Calculated properties

K4In2Si8O21 (P21/c) | HSE06 | computed E$_g$^dir: 5.76 eV | computed band-gap energy (incl. SOC): 5.75 eV